DFT results

TaCr2 (P63/mmc) (at 15 GPa) was studied in SevenNet-l3i5 (machine-learned potential) (remark: without LO-TO splitting), where its highest optical phonon frequency at Γ equals 380 cm⁻¹. Within DFT-PBEsol, orthorhombic Co3NiSi8 (Cmmm) ((001) biaxial strain, ε = -4.5%) (remark: doubtful) is found to have an elastic strain energy of 60.57 meV per atom. LiAu7O4 (C2/m) was studied in DFT-PBE, where its orientationally averaged effective hole mass (harmonic average) equals 0.253 m_0. Within WC, Ba3PbTi2O9 (P4mm) (at 15 GPa) is found to have a theoretical minimum direct band gap of 1.352 eV. Within DFT-PBE, a sheet of Hf4SSeTe6 (same cell size and shape as Mo4SSeTe6) (remark: doubtful) is found to have a work function φ of 4.4 eV. Within PET-OMat-S (machine-learned potential), RuNi (R-3m) (+0.8% biaxial strain in the (0001) plane) is found to have a V/N of 13 A^3/atom. trigonal NbSi7C8 (P3m1) was studied in PET-MAD-S 1.6 (machine-learned potential), where its V/N equals 11 A^3/atom. trigonal ZrSi3C2Ge2 (P3m1) was studied in DFT (r2SCAN) (remark: doubtful: it includes the strain energy of another functional's geometry), where its formation energy from the elements equals 0.1 eV per atom.